Computed values

orthorhombic magnesium tantalum nitride (Mg3TaN3) [Cmcm], -1% biaxial strain in the (100) plane
functional: DFT (r2SCAN)
longest N bond length in the first coordination shell: 2.340 Å
strain perpendicular to the (100) plane: 0.930 %

tetragonal Hf2GaBi3 intermetallic [P-4m2], at 3 GPa
functional: DFT (PBEsol)
wavenumber of the lowest-lying optical phonon at the Brillouin zone centre (negative if imaginary): 63.14 1/cm

rock-salt magnesium selenide, +2.4% uniaxial strain along [001], other dimensions held
functional: WC
calculated Eg (direct): 2.241 eV
measured: unstrained MgSe (zinc blende, F-43m): band gap 4.05 eV (300 K)

LaAuTe [P4/nmm]
functional: DFT (PBEsol)
ΔHf: -1.11 eV per atom